Computed values

Formula & System & Functional & Remark & Direct multiphonon capture cross-section at 300 K (electron capture at charge -1) [cm²] \\
\hline
zircon-type ZrSiO$_{4}$ & V$_\text{O}$ defect, total magnetic moment 1 μB for q = -1 and 0 μB for q = -2, metastable configuration at q = -1 & HISS + one-dimensional multiphonon theory with HSE06 coupling & the spin is unsure; a lower electronic state was found; the repulsion is overstated; such values missed their lab check badly, and real capture can be far faster & 2.9e-19 \\